crystal & case & functional & shortest nonbonded distance from adsorbate H to surface Si [Å] & largest change in H-H bond length on adsorption [Å] \\
\hline
H2 on α-quartz SiO2(0001) with 9.7 geminal silanols per nm² & coverage 0.70 × 10¹⁴ cm⁻², molecular state & r2SCAN+rVV10 & 3.28 & 0.003 \\